MoSiTc2 [P4/mmm] by phonons alone in r²SCAN, at 300 K => mean free path of electrons at 300 K in r2SCAN 4.7 nm
Sc6Zr2N7 [Fm-3m] by phonons alone in r²SCAN, at 300 K => mean free path of electrons at 300 K in r2SCAN 10.3 nm
RbAg3Au2 [Cmcm] by phonons alone in r²SCAN, at 300 K => mean free path of electrons at 300 K in r2SCAN 20.7 nm
As2BaIr2 [I4/mmm] by phonons alone in r²SCAN, at 300 K => mean free path of electrons at 300 K in r2SCAN 3.5 nm
LaGa2 [P6/mmm] by phonons alone in r²SCAN, at 300 K => mean free path of electrons at 300 K in r2SCAN 4.0 nm
CsPt10As3 [Amm2] by phonons alone in r²SCAN, at 300 K => mean free path of electrons at 300 K in r2SCAN 4.7 nm
Au4Cu9Sr [I4/mcm] by phonons alone in r²SCAN, at 300 K => mean free path of electrons at 300 K in r2SCAN 15.4 nm
Pd3PtHg4 [I4/mmm] by phonons alone in r²SCAN, at 300 K => mean free path of electrons at 300 K in r2SCAN 30.7 nm